formula	case	method	molecular dipole moment [D]	highest occupied molecular orbital eigenvalue, ε$_{HOMO}$ [eV]	calculated HOMO–LUMO gap [eV]	zero point energy [kJ mol⁻¹]	standard entropy S° at 298 K [J/(mol K)]	harmonic frequency of the mode with the highest IR intensity [1/cm]
gaseous ZnCl(dmp)	dmp: 3-dimethylaminopropyl	PBE0-D3(BJ)	4.72	-6.77	6.38	444.4	424	3002